First-principles data

Compound; Symmetry; Method; Electron effective mass m* [m₀]
trigonal CsVMo2O8; P-3m1; r²SCAN+U; 15.00
Cs4KLiGa2F12; R-3m; r²SCAN; 0.50
Rb3At2Br; Immm; r²SCAN+rVV10; 0.31
monoclinic AgSc(SO4)2; C2/m; r²SCAN; 3.30
monoclinic Na2(SH)I; P21/m; r²SCAN; 0.32
triclinic MnTa3(PO4)6; P1; r²SCAN+U; 7.00
monoclinic C2H9Cl2N5; P21/c; r²SCAN+rVV10; 3.00
monoclinic KEuPdO3; C2/m; r²SCAN; 15.00
TlAlGeO4; P31c; r²SCAN; 0.82
trigonal Ca3YbN2I2; P3m1; r²SCAN; 0.79
double perovskite Ba2LuRuO6; -; r²SCAN; 0.82
triclinic C38H32F2N2Si2; P-1; r²SCAN+rVV10; 3.40
hexagonal Na8GeO6; P63cm; r²SCAN; 0.41
rhombohedral Ba2La2NiTe2O12; R-3; r²SCAN+U; 2.20
monoclinic Y2GeS5; P21/c; r²SCAN; 1.10
tetragonal Cs2MgH4; I4/mmm; r²SCAN; 0.46
Rb3SmHo2Te6; C2/m; r²SCAN+rVV10; 0.48
orthorhombic CsSiH5; Imma; r²SCAN; 0.46
orthorhombic Mg14CdZnO16; Pmmm; r²SCAN; 0.37
orthorhombic SbP2O7; Pna21; r²SCAN; 1.60
orthorhombic Ca3SnF2; Cmcm; r²SCAN; 0.65
monoclinic K2CoCl2F4; C2/m; r²SCAN+U; 4.30
Li3Mg2SbO6; C2/m; r²SCAN; 0.56
triclinic C24H36N10Ni; P-1; r²SCAN+rVV10; 7.40